Calculated properties

Within DFT (PBEsol), a (110)-oriented surface of tetragonal FeZn (space group P4/mmm, #123) (10.7 Å thin film) is found to have a total magnetic moment per atom of 1.12 Bohr magnetons per atom.

Within DFT-LDA, Zn4NiP7 (space group P1) (far pair) (remark: doubtful: it includes the strain energy of another functional's geometry) is found to have a pair binding energy (negative = bound) of -1.328 eV.

A Mg atom occupying a Si lattice site in tetragonal Fe5B2Si (space group I4/mcm, #140) (1/4 substitution) was studied in DFT (PBEsol) (remark: doubtful: it relaxed to a cell whose proportions differ from the given one's by over 8%), where its substitutional energy equals 3.28 eV.

monoclinic WV2O5N (space group Pc, #7) (dopants on mutually distant sites) was studied in r2SCAN meta-GGA, where its minimum N–N separation equals 4.944 Å.

A Fe atom occupying a Ni lattice site (next to 7 Al, 1 Cu and 6 Ni) in monoclinic Ni6CuAl5 (space group C2/m, #12) (1/12 substitution) was studied in DFT (PBEsol), where its substitutional energy equals 0.71 eV.

Pd substituting for Fe in L12 Ni3Fe (space group Pm-3m) (1 in 8) was studied in r2SCAN meta-GGA, where its substitutional energy equals 0.82 eV.

Within DFT (PBEsol), a neutral missing Cd atom (site 1 of 2) in trigonal MgCd2S3 (space group P3m1, #156) (24-atom host supercell, chemical potentials taken from the elemental phases) (remark: doubtful) is found to have a formation energy E_f of 4.17 eV.

rhombohedral BaMgAu2 (space group R-3m, #166) was studied in BEEF-vdW (remark: doubtful: it includes the strain energy of another functional's geometry), where its E_f equals -0.66 eV per atom.

A neutral missing Cd atom (site 5 of 6) in rhombohedral Cd6ZnS2Se5 (space group R3m, #160) (42-atom host supercell, chemical potentials taken from the elemental phases) was studied in HSE06 hybrid DFT (remark: doubtful: it includes the strain energy of another functional's geometry), where its formation energy E_f equals 4.96 eV.

Within r2SCAN meta-GGA, W substituting for Ir in A15 V3Ir (space group Pm-3n) (1 in 8) is found to have a substitutional energy of 2.06 eV.

Within MACE-MPA-0 (machine-learned potential), a neutral Co-on-Ru antisite (site 2 of 3) in Ca2Ru3CoGe4 (space group P-4m2) (30-atom cell, from the pure elements) is found to have a formation energy E_f of -0.01 eV.

A (101)-oriented surface of tetragonal BaIn2Te4 (space group P4/nbm, #125) (5.4 Å thin film) was studied in vdW-DF3-opt2, where its IP equals 5.31 eV.

Within r2SCAN meta-GGA, a neutral vanadium-on-Rh antisite in cubic V7Rh (space group Im-3m, #229) (supercell of 32 atoms) is found to have a N(E) within ~0.4 eV of EF of 1.271 states/eV per atom.

Ru substituting for Mg in chalcopyrite MgSiP2 (space group I-42d) (1 in 10) was studied in r2SCAN meta-GGA, where its net spin magnetisation per cell equals 2 Bohr magnetons and its maximum local spin moment equals 1.090 Bohr magnetons.

Within optPBE-vdW, tetragonal CaHfNi2 (space group P4/mmm, #123) is found to have a compression modulus of 80 GPa.

Within DD-RSH-CAM, a Te atom occupying a Br lattice site in tetragonal BaH5O3Br (space group P4/nmm, #129) (1/4 substitution) is found to have a calculated widest band gap in the vicinity of the Fermi level of 3.254 eV, a calculated HOMO-LUMO energy gap ΔEHL of 2.568 eV, a net spin magnetisation per cell of 1 Bohr magnetons and a maximum local spin moment of 0.748 Bohr magnetons.